Computed values

With r²SCAN, we obtain for the (010) surface of orthorhombic CsLaZnTe3 (No. 63) a valence band maximum below the vacuum level of 3.36 eV.

With HSE06+D3, we obtain for trigonal Sn2Sb2Te4S (No. 164) a net magnetization of 0.00 μB/atom.

With r²SCAN, we obtain for orthorhombic Pb2MgO5 (No. 63) a shear modulus G of 44 GPa and an E-modulus of 118 GPa.

With r²SCAN, we obtain for tetragonal Y5Cu2Bi (No. 140) a ΔEf of -0.41 eV atom⁻¹.

Calculations on Sr3Ga2O6 (R-3) with HSE06 yield a theoretical minimum direct band gap of 4.47 eV, a theoretical energy gap including spin-orbit interaction of 4.45 eV, a density of 4.63 g/cm³ and an E_hull (compound itself excluded from the hull) of 45 meV per atom.

With r2SCAN+rVV10, we obtain for triclinic PdTeBr2 (No. 2) a theoretical band-gap energy of 0.82 eV.

With r²SCAN, we obtain for Pd6Ag2S (Fm-3m) a ΔEf of -0.17 eV atom⁻¹.

With r²SCAN, we obtain for the (011) surface of orthorhombic ErZn2 (No. 74) a WF of 3.49 eV.

Calculations on MnMoN2 (P63/mmc) with r²SCAN yield a largest atom-resolved magnetic moment of 3.92 μB, a volume magnetization μ0M of 0.00 T and a lowest energy among non-FM spin configurations, referenced to FM of -169 meV per magnetic atom.

Calculations on Li2AgAl2 (R-3m) with r²SCAN yield a net magnetization of 0.00 μB/atom.

With r²SCAN, we obtain for monoclinic La5B2O2N4 (No. 12) a net magnetization of 0.00 μB/atom.

With r2SCAN, on the structure from r2SCAN, we obtain for Li2W2O7 (P-1) a r2SCAN electronic dielectric constant ε∞ of 3.48.

With r2SCAN+rVV10, we obtain for Sb2AsTe (P-3m1) a ΔEf of -0.04 eV atom⁻¹.

With r²SCAN, we obtain for cubic Hf3Zn3C (No. 227) a net magnetization of 0.00 μB/atom.

Calculations on Bi6MoO12 (R-3) with HSE06 yield a theoretical minimum direct band gap of 2.98 eV.

With r²SCAN, we obtain for double perovskite Ba2LuSbO6 a shear modulus G of 94 GPa and an E-modulus of 234 GPa.

Calculations on Lu3GaO6 (R-3) with r²SCAN yield a net magnetization of 0.00 μB/atom.

Calculations on orthorhombic ZrTi2PdO (No. 63) with r²SCAN yield a theoretical band-gap energy of 0.00 eV.

With r2SCAN+rVV10, we obtain for the (101) surface of tetragonal ordered AgCd0.5Zn1.5GaS4 (No. 81) a surface energy of 0.68 J/m2.

Calculations on Ba5Ga5Bi (P-6m2) with r²SCAN yield a shear modulus G of 22 GPa and an E-modulus of 53 GPa.

With Boltzmann equation in PBEsol, we obtain for cubic Tm3Sc2Al3O12 (No. 230) (temperature: 300, grain: 20) an average phonon thermal conductivity at 300 K from Boltzmann transport with the PBEsol functional of 3.99 W/mK, a lowest directional κL at 300 K from the PBEsol phonon Boltzmann transport equation of 3.99 W/mK, a max/min anisotropy ratio of κ_lat at 300 K from Boltzmann transport calculations using the PBEsol functional of 1.00, a mean relative phonon linewidth at 300 K (BTE, PBEsol) of 2.13 %, a relative contribution of phonon coherences to the lattice thermal conductivity at 300 K (BTE, PBEsol) of 22.95 % and a directionally averaged κL at 300 K for 20 nm grains from the PBEsol phonon BTE of 1.87 W/mK.

Calculations on orthorhombic InAl2N3 (No. 36) with a calculation of effective masses (r2SCAN on HSE06's structure, without spin-orbit coupling) yield a conduction-band density of states effective mass of 0.28 m₀, a hole DOS mass of 2.00 m₀, an average hole effective mass of 1.57 m₀, a smallest vertical gap to the next band up among states near the conduction band edge of 2.33 eV, an effective electron mass mn* in the direction of lowest mass of 0.28 m₀ and an effective electron mass mn* in the direction of largest mass of 0.29 m₀.

Calculations on orthorhombic Sc2SbS (No. 62) with the bands' velocities (r2SCAN, with PBEsol's spin-orbit correction) yield a r2SCAN plasma energy including any spin-orbit correction of 2.24 eV.

With r2SCAN+rVV10, we obtain for tetragonal CuMg2AlSe4 (No. 121) a volume of 23.6 Å³/atom.